Calculated properties

Crystal  System  Method  Remark  Result
initially adsorbate-free CoSi2(111) with an outermost Si-Co-Si trilayer, bearing 8.2 adsorbed S atoms per nm²  1.10 nm² cell  r²SCAN+rVV10  a rebuilt layer, which a real surface needn't reach  mean net atomic charge (Bader) of added S with 2 Si neighbours -1.29 e; mean length of the S-Si bonds formed by added S with Si coordination number 2 2.163 Å
F-covered Au(100) at a coverage of 8.9 F atoms/nm², starting from the clean surface  1.34 nm² cell  r²SCAN+rVV10  a rebuilt layer, which a real surface needn't reach  mean net atomic charge (Bader) of added F with 2 Au neighbours -0.60 e; mean length of the F-Au bonds formed by added F with Au coordination number 2 2.180 Å
previously adsorbate-free (110) face of rutile-structure GeO2 loaded with 3.7 HF per square nanometer  1.07 nm² cell  r²SCAN+rVV10  sensitive to the slab's thickness  mean net atomic charge (Bader) of added F with 1 Ge neighbours -0.74 e; mean length of the F-Ge bonds formed by added F with Ge coordination number 1 1.778 Å
initially bare Ta(110), after adsorbing 6.5 O per nm²  0.92 nm² cell  r²SCAN+rVV10  -  mean net atomic charge (Bader) of added O with 3 Ta neighbours -1.26 e; mean length of the O-Ta bonds formed by added O with Ta coordination number 3 2.039 Å
(010)-oriented α-MoO3 with 5.4 HF/nm² adsorbed on a previously adsorbate-free surface  1.29 nm² cell  r²SCAN+rVV10  a rebuilt layer, which a real surface needn't reach; the slab may be too thin  mean net atomic charge (Bader) of added H with 1 O neighbours 0.65 e; mean length of the H-O bonds formed by added H with O coordination number 1 0.980 Å
tetragonal SrTiO3(001) with TiO2 termination, initially bare, after uptake of 9.9 HCl/nm²  1.21 nm² cell  r²SCAN+rVV10  a rebuilt layer, which a real surface needn't reach  mean net atomic charge (Bader) of added H with 1 O neighbours 0.60 e; mean length of the H-O bonds formed by added H with O coordination number 1 0.971 Å
hydroxylated monoclinic ZrO2(001), with 7.5 bridging OH per nm², after adsorbing 1.9 HCl per nm²  1.07 nm² cell  r²SCAN+rVV10  -  mean net atomic charge (Bader) of added H with 1 O neighbours 0.62 e; mean length of the H-O bonds formed by added H with O coordination number 1 0.967 Å
(010) surface of NiSi (indexed in Pnma with b as the shortest axis), initially clean, following adsorption of 14.2 oxygen atoms per nm²  1.13 nm² cell  r²SCAN+rVV10  a rebuilt layer, which a real surface needn't reach; the starting surface has a lower form  mean net atomic charge (Bader) of added O with 2 Si neighbours -1.66 e; mean length of the O-Si bonds formed by added O with Si coordination number 2 1.634 Å